DFT results

[PBEsol] tetragonal barium calcium tungsten oxide BaCaW2O8 [I-4, tetragonal], Y at the Ca position, 1 in 4: calculated largest spacing between adjacent energy levels near the Fermi level = 3.728 eV, calculated electronic gap between occupied and empty levels = 0.000 eV
[PBEsol0] tetragonal gallium molybdenum oxide Ga2MoO6 [P4_2/mnm, tetragonal]: calculated largest spacing between adjacent energy levels near the Fermi level = 2.637 eV, calculated electronic gap between occupied and empty levels = 2.637 eV
[PBE0] rhombohedral GeSi3 [R3m, rhombohedral], neutral Ge on the Si site (next to 4 Si), 64-atom cell: calculated largest spacing between adjacent energy levels near the Fermi level = 1.908 eV, calculated electronic gap between occupied and empty levels = 1.908 eV
[PBEsol] rhombohedral Au3PS3 [R3c, rhombohedral], neutral S on the P site, 28-atom cell: calculated largest spacing between adjacent energy levels near the Fermi level = 0.649 eV, calculated electronic gap between occupied and empty levels = 0.000 eV
[WC] MgO [Fm-3m], Bi substituting for Mg, 1 in 16 (remark: doubtful: the moment doesn't fit the electron count, so bands are partly filled on this k-mesh): calculated largest spacing between adjacent energy levels near the Fermi level = 3.421 eV, calculated electronic gap between occupied and empty levels = 0.000 eV [measured: undoped MgO (rock-salt, Fm-3m): band gap = 7.8 eV (approximate)]
[r2SCAN] monoclinic SnGe3O8 [P2, monoclinic], neutral Ge vacancy (site 1 of 3), 24-atom cell: calculated largest spacing between adjacent energy levels near the Fermi level = 1.502 eV, calculated electronic gap between occupied and empty levels = 0.770 eV
[HSE06@PBE] alpha-quartz silicon(IV) oxide, neutral Si vacancy, 27-atom cell: calculated largest spacing between adjacent energy levels near the Fermi level = 4.009 eV, calculated electronic gap between occupied and empty levels = 0.944 eV, total spin moment ms of the cell = 4 μ_B, largest atomic spin magnetic moment = 0.583 μ_B [measured: undoped SiO2 (quartz, P3121): band gap = 9.0 eV (approximate)]
[PBEsol0] cadmium thiochromite thiospinel, neutral Cr on the Cd site, 28-atom cell (remark: doubtful): calculated largest spacing between adjacent energy levels near the Fermi level = 1.779 eV [measured: undoped CdCr2S4 (spinel, Fd-3m): optical gap = 1.57 eV (absorption edge)]
[r2SCANh] Mg3ZnO4 [R-3m]: calculated largest spacing between adjacent energy levels near the Fermi level = 5.005 eV, calculated electronic gap between occupied and empty levels = 5.005 eV
[PBE0] HfSnO4 [P-421m]: calculated largest spacing between adjacent energy levels near the Fermi level = 5.112 eV, calculated electronic gap between occupied and empty levels = 5.112 eV
[PBE+D3(BJ)] orthorhombic W2S3Te [Imm2, orthorhombic]: calculated largest spacing between adjacent energy levels near the Fermi level = 0.429 eV, calculated electronic gap between occupied and empty levels = 0.429 eV
[r2SCANh] trigonal scandium aluminum nitride ScAlN2 [P3m1, trigonal], P at the N position (next to 3 Al and 1 Sc), 1 in 18: calculated largest spacing between adjacent energy levels near the Fermi level = 3.675 eV, calculated electronic gap between occupied and empty levels = 3.675 eV